DFT results

alpha-quartz silicon dioxide in P3221, S–Sn defect pair (S_O–Sn_Si), charge +1, spin 1/2, about C1 symmetry, nucleus: S with 1 Si at 2.17 Å and 1 Sn at 2.45 Å, part of the defect and with the most spin; PBEsol on HSE06 geometries (remark: the isotropic part lacks core polarization); A_iso(³³S): 16.8 MHz; b(³³S) [A∥ = a + 2b]: 71.1 MHz
cubic diamond (carbon), S–C defect pair (S_C–C_i), charge +1, spin 1/2, about C1 symmetry, nucleus: S with 5 C at 1.65 to 1.78 Å, part of the defect, 2.79 Å from the atom with the most spin; r2SCAN on HSE06 geometries (remark: the isotropic part lacks core polarization); A_iso(³³S): -1.50 MHz; b(³³S) [A∥ = a + 2b]: 0.91 MHz
2H-aluminum nitride, Hf–S defect pair (Hf_Al–S_N), charge +1, spin 1/2, about Cs symmetry, nucleus: S with 3 Al at 2.21 Å and 1 Hf at 2.41 Å, part of the defect, 2.41 Å from the atom with the most spin; r2SCAN on HSE06 geometries (remark: the isotropic part lacks core polarization); A_iso(³³S): -12.0 MHz; b(³³S) [A∥ = a + 2b]: -0.88 MHz
monoclinic hafnia in P21/c, Nb–S defect pair (Nb_Hf–S_O), charge 0, spin 1/2, on the O site with 3 Hf at a mean 2.08 Å, about C1 symmetry, nucleus: S with 1 Nb at 2.31 Å and 2 Hf at 2.38 to 2.53 Å, part of the defect, 2.31 Å from the atom with the most spin; r2SCAN on HSE06 geometries (remark: the isotropic part lacks core polarization); A_iso(³³S): -4.33 MHz; b(³³S) [A∥ = a + 2b]: 1.68 MHz
4H-SiC in P63mc, O on C's site next to S on C's site, 4H polytype, charge +1, spin 1/2, on the hexagonal site of C and the hexagonal site of C, about C1 symmetry, nucleus: S with 4 Si at 2.15 to 2.48 Å, part of the defect, 3.61 Å from the atom with the most spin; r2SCAN on HSE06 geometries (remark: probably depends on the cell's size; sensitive to the k-mesh; the isotropic part lacks core polarization); A_iso(³³S): 2.46 MHz; b(³³S) [A∥ = a + 2b]: 1.42 MHz
wurtzite GaN in P63mc, S on N's site next to a vacancy of Ga, charge -1, spin 1/2, about C1 symmetry, nucleus: S with 3 Ga at 2.24 to 2.27 Å, part of the defect, 3.08 Å from the atom with the most spin; PBEsol on HSE06 geometries (remark: the isotropic part lacks core polarization); A_iso(³³S): -2.39 MHz; b(³³S) [A∥ = a + 2b]: 1.60 MHz